formula & case & functional & remark & result \\
\hline
a-In–Ga–Zn–O with cation ratio In:Ga:Zn = 1:4:1 & O atom (of a hydroxyl; neighbours Ga at 1.84 Å (which has 5 O), Zn at 1.93 Å (4 O); H at 0.993 Å; 0.99 Å from the defect) at interstitial H (charge +1; as a hydroxyl; nearest metals Zn at 2.5 Å, Ga at 2.5 Å, Ga at 2.6 Å, Zn at 2.6 Å and Ga at 2.7 Å) & HSE06 ΔSCF on r2SCAN geometries & a learned potential made the glass; without the cell's charged background, about 0.2 eV higher per unit of positive charge & core-level O 1s binding-energy shift (relative to its element's mean in the defect-free film) 0.77 eV \\
amorphous indium-gallium oxide (1:2 In:Ga) & O atom (neighbours Ga at 1.86 Å (which has 4 O), In at 2.02 Å (4 O), In at 2.34 Å (5 O); 1.7 Å from the defect) at an O vacancy (charge +2; the missing O was bonded to 2 In and 1 Ga; nearest metals In at 1.6 Å, Ga at 2.6 Å, In at 2.6 Å, Ga at 3.1 Å and Ga at 3.6 Å), smeared by 1 eV, energy axis anchored to the peak position measured for ZnO & r2SCAN with a full core hole & not checked against measurements; a learned potential made the glass; includes a lasting rearrangement of the glass & peak cross-section of the O K-edge absorption (1st of 2 peaks) 1.02 Mb; peak cross-section of the O K-edge absorption (2nd of 2 peaks) 0.65 Mb \\
NH$_{2}$ adsorbed on CsCl-type RuSi(110), Ru/Si termination, Si precoverage 14.4 nm⁻² & surface cell area 0.97 nm² & optB88-vdW//rev-vdW-DF2 & the same calculation in rev-vdW-DF2 missed its lab check on clean surfaces; the surface itself rearranges & formation energy (against NH3(g) and H2(g)) -0.68 eV; change in adsorption energy from the clean surface (positive if weaker) -0.32 eV \\
the gas-phase ligand exchange WH(O)F3 + AlH3 → WH2(O)F2 + AlH2F & - & transition-state theory with Eckart tunneling on PW6B95-D3(BJ)//ωB97X-D3(BJ) (ωB97X-V for some structures) & not checked against measurements; in ωB97M-V at 300 °C it's limited by collisions, so only an upper bound; overstated, as the saddle lies below the reactants; the pair may be trapped as a complex & log10 of the rate constant in cm³ molecule⁻¹ s⁻¹ (100 °C, high-pressure limit) -9.4; log10 of the rate constant in cm³ molecule⁻¹ s⁻¹ (200 °C, high-pressure limit) -9.3; log10 of the rate constant in cm³ molecule⁻¹ s⁻¹ (300 °C, high-pressure limit) -9.3; log10 of the rate constant in cm³ molecule⁻¹ s⁻¹ (400 °C, high-pressure limit) -9.2 \\
aqueous-phase scission of the titanium–oxygen bond in Ti(OH)F$_{2}$-OTi(OH)$_{3}$ (a molecular model for TiO$_{2}$) by HCl & via initial addition of the incoming ligand to the metal, 1 M etchant as a preformed complex, 3 added explicit waters & r2SCAN-D4/SMD//B3LYP-D4 & this method missed its lab check; the vibrations don't confirm a saddle; includes the metal's uptake of water; the metal may hold too few waters; forms with a further bridge, which can be much lower, were left out & Gibbs energy of the first transition state relative to the separated reactants (Ti-Cl forms, 25 °C) 8.9 kJ/mol \\
Cu on Ru(0001)-supported pseudomorphic bilayer Ni (one adatom) & - & transition-state theory on RPBE with PBEsol's prefactor & not checked against measurements; the adatom is metastable, as it's lower once it enters or rearranges the surface; it's partly embedded in the top layer; the added element's arrangement is assumed & rate per path of hopping in the easiest direction (25 °C) 1.5e+11 s⁻¹ \\
additional N atom in a-Ta$_{50}$N$_{32}$O$_{18}$ & average over simulation cells, lowest-energy site half occupied, in equilibrium with N$_{2}$ treated as an ideal gas & PBEsol on rescaled r2SCAN geometries & not checked against measurements; a site's energy may be too low, if the glass itself settled; a most stable site has a host atom moved to another place, and a lower one may have been missed; a cell of the glass isn't fully settled; a learned potential made the glass & log10 of the gas pressure in bar (25 °C) -70.5; log10 of the gas pressure in bar (100 °C) -54.5; log10 of the gas pressure in bar (400 °C) -26.2 \\
amorphous indium-gallium oxide (2:1 In:Ga) & O atom (bonded to 2 In and 1 Ga; 3.91 Å from the defect) at an O vacancy holding two H (charge +2; as one H on metal and a hydroxyl; the missing O was bonded to 1 In and 2 Ga; nearest metals Ga at 2.0 Å, Ga at 2.1 Å, In at 2.4 Å, In at 3.0 Å and Ga at 3.7 Å) & r²SCAN & such values missed their lab check; a learned potential made the glass & quadrupole coupling C_Q of ¹⁷O 5.65 MHz; field-gradient asymmetry η 0.22 \\
cubic Y$_{2}$O$_{3}$ & pair made of a hafnium substitutional on yttrium and a nitrogen substitutional on oxygen, most stable geometry for each charge state & DD-r2SCAN & not checked against measurements & relaxation volume (charge 0) -5.7 Å³; slope of the formation energy with tensile biaxial strain in the (001) plane (charge 0, minimum over orientations) 43 meV/%; slope of the formation energy with tensile biaxial strain in the (001) plane (charge 0, maximum over orientations) 63 meV/%; slope of the formation energy with tensile strain under uniaxial stress along [110] (charge 0, minimum over orientations) -6 meV/%; slope of the formation energy with tensile strain under uniaxial stress along [110] (charge 0, maximum over orientations) 41 meV/% \\
HCO adsorbed on Si/Ti-terminated Ti5Si3(0001) & - & RPBE//rev-vdW-DF2 & the same calculation in rev-vdW-DF2 missed its lab check; the program warned about an electronic state & formation energy (against CH4(g), H2O(g) and H2(g)) 0.33 eV \\
H-decorated V_O near the interface of SiO$_{2}$ on the polar faces of 4H-polytype SiC & 2.6 Å inside the amorphous SiO$_{2}$ layer from interface 1, which it forms with the Si face ((0001)) of 4H-SiC & r²SCAN & one site in one model; shallow levels aren't counted; the passivant doesn't stay bonded at the defect & stable charge with the Fermi level at the VBM of 4H-SiC 1 e; stable charge with the Fermi level at the CBM of 4H-SiC -1 e \\
diamond (Fd-3m structure) in which aluminum substitutes for 1.56% of the carbon atoms (2.8×10²¹ impurities per cubic centimeter) & periodic dopants in the neutral charge state, lattice vectors of the r2SCAN-relaxed undoped host, spin-orbit effects omitted & TASK on r2SCAN geometries & not checked against measurements; its carriers are neither clearly free nor bound & shift on doping of the lowest level into which the conduction band edge splits 0.046 eV; spectral weight of the lowest level into which the conduction band edge splits 47 %; shift on doping of the second-lowest level into which the conduction band edge splits 0.145 eV; spectral weight of the second-lowest level into which the conduction band edge splits 45 % \\